Calculated properties

A zirconium substitutional on scandium (8-fold site) in Sc4IrPt2Zn intermetallic (R-3m) (1 in every 16 substituted) was studied in GGA-PBEsol, where its average DOS within approximately ±0.4 eV of the Fermi level equals 0.637 states/eV per atom.

A cadmium substitutional on indium in CuIn2Bi2 intermetallic (C2/c) (1 in every 12 substituted) was studied in HSE, where its average DOS within approximately ±0.4 eV of the Fermi level equals 0.337 states/eV per atom.

NiSbTe (P2_13) was studied in N12, where its average DOS within approximately ±0.4 eV of the Fermi level equals 0.492 states/eV per atom.

the barium gallium aluminum germanide Ba2Ga3Al4Ge (P-4m2) was studied in DFT-LDA, where its average DOS within approximately ±0.4 eV of the Fermi level equals 0.281 states/eV per atom.

An oxygen substitutional on nitrogen (site 7 of 7) in hafnium titanium nitride Hf4Ti3N7 (R3m) (14.3% O-doped) was studied in vdW-DF2, where its average DOS within approximately ±0.4 eV of the Fermi level equals 0.404 states/eV per atom.

A neutral platinum monovacancy in PtCuAl2 intermetallic (Fm-3m) (32 atoms/cell) was studied in r²SCAN, where its average DOS within approximately ±0.4 eV of the Fermi level equals 0.221 states/eV per atom.

Within HSE, a neutral platinum-on-iron antisite in Fe4Pt4Ni5 intermetallic (P-1) (26 atoms/cell) is found to have an average DOS within approximately ±0.4 eV of the Fermi level of 0.319 states/eV per atom, a spin polarisation near the Fermi level of -32.66 %, a total spin moment per cell of 34.29 μ_B and a largest on-site spin moment of 3.562 μ_B.

A potassium substitutional on barium in barium calcium copper oxide BaCaCuO3 (P-1) (1 in every 6 substituted) was studied in GGA-PBEsol, where its average DOS within approximately ±0.4 eV of the Fermi level equals 0.105 states/eV per atom.

Within DFT-LDA, Y4Hf2As5P (Cm) is found to have an average DOS within approximately ±0.4 eV of the Fermi level of 0.293 states/eV per atom.

the strontium iridium tin nitride Sr5IrSnN2 (P4/mmm) was studied in BLYP (remark: not the ground state), where its average DOS within approximately ±0.4 eV of the Fermi level equals 0.603 states/eV per atom, its spin polarisation near the Fermi level equals -7.17 % and its largest on-site spin moment equals 0.814 μ_B.

the barium scandium hafnium oxide Ba3ScHf2O9 (P-3m1) was studied in HSE, where its average DOS within approximately ±0.4 eV of the Fermi level equals 0.481 states/eV per atom.

Within HSE, VZn2Ga intermetallic (P4/mmm) is found to have an average DOS within approximately ±0.4 eV of the Fermi level of 0.233 states/eV per atom, a G_Hill of 81.50 GPa, an aggregate Young's modulus Y (VRH) of 201.7 GPa, an elastic tensor component C11 of 232.6 GPa, an elastic tensor component C12 of 84.62 GPa and an elastic tensor component C13 of 72.51 GPa.

Within PBEsol+SOC, Mg2PdNi intermetallic (P4/mmm) is found to have an average DOS within approximately ±0.4 eV of the Fermi level of 0.365 states/eV per atom.

Within GGA-PBEsol, a neutral phosphorus self-interstitial in manganese platinum phosphide MnPt5P (P4/mmm) (28 atoms/cell) is found to have an average DOS within approximately ±0.4 eV of the Fermi level of 0.397 states/eV per atom, a spin polarisation near the Fermi level of 13.54 %, a total spin moment per cell of 17.15 μ_B and a largest on-site spin moment of 3.882 μ_B.

Within GGA-PBEsol, Ga2AsSb (C2/m) is found to have an average DOS within approximately ±0.4 eV of the Fermi level of 0.445 states/eV per atom.

Within r²SCAN, a rhenium substitutional on zirconium in zirconium oxide Zr3O (P6_322) (1 in every 18 substituted) is found to have an average DOS within approximately ±0.4 eV of the Fermi level of 0.612 states/eV per atom.

Neutral interstitial hydrogen in yttrium chromium platinum silicide Y2CrPt3Si4 (P-4m2) (30 atoms/cell) was studied in r2SCAN+rVV10, where its average DOS within approximately ±0.4 eV of the Fermi level equals 0.315 states/eV per atom, its spin polarisation near the Fermi level equals -0.48 %, its total spin moment per cell equals 8.108 μ_B and its largest on-site spin moment equals 2.827 μ_B.

Fe6BGe2 (P-62m) was studied in TM, where its average DOS within approximately ±0.4 eV of the Fermi level equals 0.554 states/eV per atom, its spin polarisation near the Fermi level equals -44.01 % and its largest on-site spin moment equals 2.295 μ_B.

Cl substituting for Cu in LaCuO3 (R-3c) (1 in 8) was studied in r²SCAN, where its average DOS within approximately ±0.4 eV of the Fermi level equals 0.168 states/eV per atom.

A neutral Ca vacancy (3-fold site) in Ca5SbP2 (I4/mcm) (32-atom cell) was studied in GGA-PBEsol, where its average DOS within approximately ±0.4 eV of the Fermi level equals 0.233 states/eV per atom.

Within SG4, a neutral molybdenum monovacancy (site 2 of 2) in Mo2Ta2S7Te (P3m1) (36 atoms/cell) is found to have an average DOS within approximately ±0.4 eV of the Fermi level of 0.450 states/eV per atom.

Within MS1, Mo2Ta2Si2BC5 (P3m1) (far configuration) is found to have an average DOS within approximately ±0.4 eV of the Fermi level of 0.451 states/eV per atom.

Within DFT-LDA, Pd substituting for Ir in La2IrGe3 (Fmmm) (1 in 4) is found to have an average DOS within approximately ±0.4 eV of the Fermi level of 0.479 states/eV per atom.

A platinum substitutional on nickel (site 2 of 5) in Co3Ni5Cu2 intermetallic (P3m1) (20% Pt-doped) was studied in vdW-DF-C09, where its average DOS within approximately ±0.4 eV of the Fermi level equals 1.077 states/eV per atom, its spin polarisation near the Fermi level equals -63.47 %, its total spin moment per cell equals 7.928 μ_B and its largest on-site spin moment equals 1.738 μ_B.

A lanthanum substitutional on barium in BaPtBi3 intermetallic (P1) (1 in every 6 substituted) was studied in HSE, where its average DOS within approximately ±0.4 eV of the Fermi level equals 0.403 states/eV per atom.

PdNiZn5 intermetallic (P4/mmm) was studied in r²SCAN, where its average DOS within approximately ±0.4 eV of the Fermi level equals 0.338 states/eV per atom.

Within HSE, a neutral scandium monovacancy (next to 4 Ga and 4 Zn) in Sc3Zn2Ga intermetallic (P4/mmm) (24 atoms/cell) is found to have an average DOS within approximately ±0.4 eV of the Fermi level of 0.546 states/eV per atom.

Within DFT-LDA, the titanium tungsten molybdenum telluride Ti2WMoTe8 (P-6m2) is found to have an average DOS within approximately ±0.4 eV of the Fermi level of 0.447 states/eV per atom.

A neutral W vacancy (site 3 of 3) in VW3Se8 (Pmm2) (24-atom cell) was studied in DFT-LDA, where its average DOS within approximately ±0.4 eV of the Fermi level equals 0.631 states/eV per atom and its largest on-site spin moment equals 0.002 μ_B.

A zirconium substitutional on scandium (next to 10 In and 2 Sc) in Sc3In7 intermetallic (P-1) (1 in every 9 substituted) was studied in HSE, where its average DOS within approximately ±0.4 eV of the Fermi level equals 0.404 states/eV per atom.

Within DFT-LDA, a germanium substitutional on gold in fluorite-type purple gold (1 in every 8 substituted) is found to have an average DOS within approximately ±0.4 eV of the Fermi level of 0.255 states/eV per atom.

A neutral magnesium monovacancy (next to 2 Ga and 10 Mg) in Mg14CrGa intermetallic (P-6m2) (32 atoms/cell) was studied in GGA-PBEsol, where its average DOS within approximately ±0.4 eV of the Fermi level equals 0.429 states/eV per atom, its spin polarisation near the Fermi level equals -7.04 % and its largest on-site spin moment equals 3.871 μ_B.